Computed values

Crystal	Case	Theory	MBO(B–Al) for the additional bond between reactants 1 and 2	Total Hirshfeld charge of the reactant 1 fragment [e]
pre-reactive complex for gas-phase ligand exchange between BBr2CH3 and Al(CH3)3 to form BBr(CH3)2 and Al(CH3)2Br	2S+1 = 1	ωB97X-D3(BJ)	0.26	-0.22